Simulation summary

tetragonal Ag2Zr (I4/mmm) by r2SCAN => a-axis lattice constant 3.541 Å, unit-cell parameter c 9.018 Å
(001) monoclinic BiLuO4 surface (P2/c), 10.8 Å thick film by r2SCAN (remark: doubtful: it includes the strain energy of another functional's geometry) => surface energy per unit area 1.2 J/m2
tetragonal ZrHf2Mg (P4mm), In atom occupying a Mg lattice site, 1 out of 9 by HSE06 => density of states N(E) averaged over approximately EF ± 0.4 eV 0.746 states/eV per atom
K3NaO2 (P-3m1) by PBEsol => formation energy referenced to the P-3m1 phases of Na2O and K2O 5.762 meV atom⁻¹
(11-20) hexagonal sodium diselenide surface (P63/mmc), 7.0 Å thick film by HISS => computed minimum direct band gap 2.064 eV
tetragonal In3PdZr12 (P4/mmm), Ti atom occupying a Zr lattice site (site 3 of 5), Ti doping level: 4.17% by r2SCAN+SOC (remark: doubtful: the cells may differ in a second way, such as a distortion that only some of them made, so their differences needn't come from the stated change) => density of states N(E) averaged over approximately EF ± 0.4 eV 0.959 states/eV per atom
monoclinic Tl4SrBaO4 (P2/m) by r2SCAN+D3(BJ) => mh* (harmonic average over directions) 0.617 m_0, G_VRH 17.46 GPa, Young's modulus E in the Hill approximation 45.48 GPa, formation energy referenced to the R-3m phases of SrTl2O2 and BaTl2O2 6.386 meV atom⁻¹, VRH Poisson's ratio 0.302
tetragonal aluminum arsenide (P42/mnm), Ge atom occupying an As lattice site, 1 out of 16 by SOGGA => substitutional energy 1.7 eV
cubic SnAg4La (F-43m), Pb atom occupying a Sn lattice site, Pb doping level: 25% by r2SCAN => a-axis lattice constant 8.042 Å, average distance from the dopant site to its 16 nearest neighbors 3.380 Å, relative change in mean atomic volume 0.616 %
Hf2MoPtSi2 (Pmc21), Ge substituting for Si (site 1 of 2), 1 in 8 by r2SCAN => substitutional energy 0.5 eV
(110) monoclinic HfCs2Cl4Br2 surface (C2/m), 12.7 Å thick film by r2SCAN => surface energy per unit area 0.1 J/m2
monoclinic WMoV4Ti2Si4 (Cm) by AM05 (remark: doubtful: it includes the strain energy of another functional's geometry) => formation enthalpy -0.3 eV atom⁻¹
tetragonal Mn2Rb3Br7 (I4/mmm) by HISS (remark: not the ground state) => net magnetic moment μ 0.8 μ_B/atom
GaAl3PSb3 (R3m), neutral Al vacancy (site 2 of 3), 32-atom cell, from the pure elements by optB88-vdW (remark: doubtful: it includes the strain energy of another functional's geometry) => formation energy E_f 2.3 eV
orthorhombic Cu5Co2 (Immm) by r2SCAN+rVV10 (remark: doubtful: it includes the strain energy of another functional's geometry) => formation enthalpy 0.1 eV atom⁻¹
Ba3Pt4Sn4 (I-43m), Sb substituting for Sn, 12.5% Sb by HISS => density of states N(E) averaged over approximately EF ± 0.4 eV 0.444 states/eV per atom
BaAuGe2 (Cmcm), (001) surface, 8.9 Å film by PBEsol => computed VBM–CBM gap 0.0 eV
CoCrAs2 (Pmn21), (100) surface, 3.5 Å film by r2SCAN => surface energy per unit area 0.9 J/m2
cubic InCu4La (F-43m), neutral Cu vacancy, 24-atom cell, chemical potentials of the pure elements by mBEEF (remark: doubtful: it includes the strain energy of another functional's geometry) => formation energy E_f 0.9 eV
monoclinic TaCs2Br2I4 (C2/m), Ba atom occupying a Cs lattice site, 1 out of 8 by r2SCAN+D3(BJ) => substitutional energy -0.8 eV
(110) tetragonal Ni2PdPtFe2 surface (P4/mmm), 11.1 Å thick film by EAM (force field) => surface energy per unit area 2.0 J/m2
(10-11) rhombohedral Mo3N2 surface (R-3c), 8.3 Å thick film by PBEsol => surface energy per unit area 2.4 J/m2
tetragonal Cu6AgIr (P4/mmm), neutral Cu on the Ir site, periodic cell with 32 atoms by r2SCAN+SOC => density of states N(E) averaged over approximately EF ± 0.4 eV 0.464 states/eV per atom
Li2VF6 (P42/mnm), Pb substituting for Li, 1 in 8 by r2SCAN+rVV10 => M_tot per cell 5 Bohr magnetons, largest on-site spin moment 1.145 Bohr magnetons
tetragonal Sc4Sb4SeS3 (I4mm) by r2SCAN-L (remark: doubtful: it includes the strain energy of another functional's geometry) => formation energy referenced to the P4/nmm phases of ScSbS and ScSbSe 5.575 meV atom⁻¹
(100) tetragonal AlZnPd2Sr surface (I-4m2), 8.3 Å thick film by OFR2 (remark: doubtful: it includes the strain energy of another functional's geometry) => surface energy per unit area 1.1 J/m2
cubic Y4Po3Te (Pm-3m) by r2SCAN => bulk modulus B0 59 GPa
D022 vanadium trialuminide (I4/mmm), Mn atom occupying an Al lattice site (site 1 of 2), Mn doping level: 6.67% by PBEsol => density of states N(E) averaged over approximately EF ± 0.4 eV 0.486 states/eV per atom, spin polarization near the Fermi level 10.57 %, M_tot per cell 4.018 Bohr magnetons, largest on-site spin moment 2.987 Bohr magnetons
cubic RhLiTlKF6 (F-43m) by HSE06 => CBM effective mass 1.87 m_0
(001) tetragonal MoNb2 surface (I4/mmm), 14.6 Å thick film by WC => work function Φ 3.8 eV
(110) tetragonal HfFe2F8 surface (I-42m), 10.4 Å thick film by PBEsol+U => CBM depth below vacuum 3.9 eV
RhZn2Al6 (P31m), neutral Zn-on-Al antisite (13-fold site), 27-atom cell, from the pure elements by PET-OMat-S (machine-learned potential) => formation energy E_f 0.1 eV